Computed values

## Ta2Si (I4/mcm)
LDA results
density of states within about 0.4 eV of the Fermi energy: 0.591 states/eV per atom

## tetragonal CoNiSi$_{4}$ (P4/mmm, no. 123)
PBE results
remark: doubtful
density of states within about 0.4 eV of the Fermi energy: 0.200 states/eV per atom

## Ta2Nb3C5 (R-3m)
PBE results
density of states within about 0.4 eV of the Fermi energy: 0.349 states/eV per atom

## rhombohedral VSiC$_{2}$ (R3m, no. 160), scandium substitutional on vanadium (Sc$_{V}$), 1 out of 7
PBE results
density of states within about 0.4 eV of the Fermi energy: 0.408 states/eV per atom